- 4H-SiC(0001), with one H on each top Si atom, HfCl4 adsorbed, 0.98 nm² cell: transition-state theory on ωB97M-V//r²SCAN+rVV10 (remark: not checked against measurements; on the hexagonally stacked one of this polytype's two terraces) decadic logarithm of the molecular desorption rate constant in s⁻¹ at 150 °C 12.6
- gadolinium- and germanium-doped Pca2_1 ZrO2 with the two dopants on 6.25% and 3.12% of the cation sites respectively and 1.56% of the O sites vacant for charge compensation, no applied stress, random alloy modelled by one Zr29Gd2GeO63 SQS, single-domain, axis convention: 1 the longest axis, 3 parallel to P on the fluorite-referenced branch: LDA (remark: not checked against measurements; functionals disagree widely) piezoelectric stress constant e33 -1.70 C m⁻²
- gas-phase reaction NHI2 → NHI + I: a collision-limit estimate on CCSD(T)//PBE0-D3(BJ) (remark: not checked against measurements) log10(k∞,max/s⁻¹) at 200 °C 1.4, log10(k∞,max/s⁻¹) at 300 °C 4.0, log10(k∞,max/s⁻¹) at 400 °C 5.8
- an N vacancy with added F near the interface of Si3N4 on Si(001), 0.1 Å into the Si from interface 1: r2SCAN (remark: one site in one model; not checked against measurements) passivation energy E_pass vs. molecular F2 (EF = Ev + Eg/2 of Si, exothermic if negative) -5.06 eV, defect passivation energy with HF as the reactant and 1/2 H2 as the byproduct (Fermi energy at the center of the silicon bandgap, negative if exothermic) -2.24 eV
- reaction SiF3-OH + H2O (Si–O cleavage, aq), associative pathway in pure water, 3 extra explicit H2O: DLPNO-CCSD(T)/CBS//B3LYP-D4 plus ωB97M-V/SMD solvation (remark: this method missed its lab check) G_rel of the reactant complex (RC) at 25 °C, with the infinitely separated reactants set to zero 14.3 kJ/mol, free energy of the Si–O bond-forming transition state TS1 relative to the isolated reactants at 25 °C 16.7 kJ/mol, ΔG for forming the first intermediate, an adduct, from the separate reactants at 25 °C 14.6 kJ/mol, ΔG(IM2) relative to isolated reactants (adduct, T = 25 °C) 20.2 kJ/mol, Gibbs free energy of TS3 (H transfer) relative to the separated reactants at 25 °C 20.0 kJ/mol, Gibbs free energy change for forming the third intermediate (adduct) from the isolated reactants at 25 °C 17.0 kJ/mol
- amorphous InGaZnO_x (In/Ga/Zn molar ratio 1/3/2), In atom (neighbours O at 2.13, 2.16, 2.17 and 2.37 Å; nearest metal Ga at 3.19 Å; 2.07 Å from the defect) with the most spin in its sphere at an O vacancy (charge +1; the missing O was bonded to 1 In and 2 Ga; nearest metals In at 2.1 Å, Ga at 2.1 Å, Ga at 2.8 Å, Ga at 3.2 Å and Ga at 3.3 Å): r2SCAN (remark: a learned potential made the glass; it may ionize in a larger cell; this form is never the stable one in HSE06) s-orbital spin population in the atom's PAW sphere 0.151 electrons, l = 1 projected spin population in the atom's PAW augmentation sphere 0.045 electrons, on-site d spin population (PAW sphere) 0.002 electrons
- amorphous InGaZnO4 quenched at 270 K/ps, H atom (neighbours Ga at 1.63 Å (which has 3 O), In at 2.29 Å (4 O), In at 2.34 Å (5 O); nearest O at 2.64 and 2.65 Å) at an O vacancy holding one H (charge +1; as H on metal; the missing O was bonded to 2 In, 1 Ga and 1 Zn; nearest metals Ga at 1.8 Å, In at 2.2 Å, In at 2.3 Å, Zn at 2.4 Å and In at 3.6 Å): LAK on r²SCAN geometries (remark: such values missed their lab check, which had only other elements; a learned potential made the glass) NQCC C_Q for ²H 0.060 MHz, asymmetry parameter η of the electric field gradient tensor 0.17
- bare W(110), reaction HfI4 → HfI3* + I* at a full inhibitor layer of acetic acid (bound by AcOH → C2H3O2* + ½ H2; 7.4 per nm²), 1.48 nm² cell: optB88-vdW//r²SCAN+rVV10 (remark: not checked against measurements; from a constrained structure, not a true saddle) transition-state energy relative to the separated reactants 3.85 eV, Ea from the adsorbed state 4.48 eV, TS energy on the inhibited surface relative to that on the uninhibited surface, each at its best site 8.32 eV
- bare m-HfO2(-111) surface, one impact of a neutral 5 eV O atom, incident along the normal, on a line that passes 0.80 Å from O 1.2 Å below the top and 1.59 Å from Hf 1.2 Å below the top, slab at 0 K: PBEsol on r²SCAN geometries (remark: not checked against measurements; one trajectory, not a mean) lasting energy change (of the relaxed slab holding the O and whatever left it, at rest, over the untouched slab and the free projectile) -3.09 eV
- Si0.5Ge0.5(100)-(2×1), with one H on each dimer atom, etch step (*GeH)(*Si)2SiH + H2O(g) → (*GeH)(*Si)SiH(OH) + *SiH (H2O breaking the Si-Si back bond), at the Si that starts bonded to H at 1.49, Si at 2.35, Si at 2.36 and Ge at 2.46 Å, whose 2.36 Å bond breaks, 1.22 nm² cell: RPBE//r²SCAN+rVV10 (remark: r2SCAN+rVV10 missed its lab check on barriers; one random arrangement of the alloy) energy barrier from the adsorbed reactants to the transition state 1.57 eV, transition-state energy relative to the separated reactants 1.68 eV, reverse barrier 1.41 eV, overall energy barrier (largest rise from any state to a later one) 1.68 eV
- non-crystalline SiCN hydrogenated to 39 at.% H (cell formula Si36N22C28H54), one Xe atom, at rest in the deepest energy well of a single cell, centered 2.96 Å from the closest atom of the undisturbed matrix, with a closest contact of 3.05 Å between Xe and H: r²SCAN+rVV10 (remark: the glass is a bond-switching model) Xe Bader charge 0.02 e, greatest distance moved by any atom of the glass 0.12 angstrom, glass-network distortion energy ΔE_dist 0.01 eV
- gaseous WClBr2⁻, quintet, anion of: dibromochlorotungsten: ωB97X-D3(BJ) W Hirshfeld charge 0.09 e, Cl Hirshfeld charge -0.34 e, per-atom Br Hirshfeld charge -0.38 e, Hirshfeld atomic spin population of tungsten 3.51, Hirshfeld atomic spin population of chlorine 0.13, Hirshfeld spin population per Br atom 0.18